transition-state theory on ωB97M(2)//PBE0-D3(BJ) gives the gas-phase reaction TiCp2Me2 + NH3 → TiCpMe2(NH2) + CpH (remark: not checked against measurements; the barrier from the reactants' complex may be much higher) a log10 of the effective first-order rate constant in s⁻¹ for 100 Pa of coreactant at 200 °C of -15.0, a log10 of the effective first-order rate constant in s⁻¹ for 100 Pa of coreactant at 300 °C of -11.8 and a log10 of the effective first-order rate constant in s⁻¹ for 100 Pa of coreactant at 400 °C of -9.6.
DD-RSH-CAM predicts that the Mo_As defect in monoclinic As₂Se₃ (on the 4e site with 3 Se neighbours at a mean 2.43 Å) (remark: a lower state may be missing; a charge may not be stable) has a q_max (stable charge states) of 2 e.